Calculated properties

## YAg2 (I4/mmm), (100) slab, thickness t = 7.3 Å
PET-OMat-S (machine-learned potential) results
surface energy: 1.18 J m⁻²

## TiVS4 (P2/m), 2D sheet, 1 monolayer
DFT (LDA) results
vacuum work function: 5.85 eV

## ordered Hf0.25Zr0.75N (Pmmm)
SCAN results
electronic DOS in a window of about ±0.4 eV centered on the Fermi energy: 0.305 states/eV per atom

## InGa3P2Sb2 (Fmm2)
DFT (r2SCAN) results
remark: doubtful: the gap is so narrow that the bands may be inverted
conduction-band effective mass: 0.05 mₑ

## InVSe4 (Pmn21), 2D sheet, 1 monolayer
PBE+D3(BJ) results
average nearest-neighbor distance ⟨d_NN⟩: 2.496 Å
thickness between the outermost atoms: 3.266 Å
a-axis length: 3.470 Å
lattice constant b: 6.578 Å

## W2MoN3 (P-6m2)
SevenNet-l3i5 (machine-learned potential) results
mean atomic volume: 10.4 Å3/atom

## Bi2Te2Se (R3m), 2D sheet, 2 ML
PBE+D3(BJ) results
cleaving energy: 0.48 J m⁻²

## ordered Zr0.5Ti0.5Si (Pmn21), (100) slab, thickness t = 3.7 Å
DFT (LDA) results
vacuum work function: 4.25 eV